Computed values

stishovite (SiO2) in P42/mnm, (110) surface, 11.8 Å film
functional: DFT-LDA
mean nearest-neighbour (NN) spacing: 1.724 Å
distance between the top and bottom atomic planes of the slab: 11.26 Å
shortest interatomic contact: 1.665 Å

Al2O3 (alumina), (0001) film, thickness ~9 Å, Sc replacing the outermost Al atoms
functional: DFT (PBEsol)
mean nearest-neighbour (NN) spacing: 1.846 Å
out-of-plane distance between the outermost atoms: 7.804 Å
distance from a substituent to the closest unsubstituted atom of the slab: 1.879 Å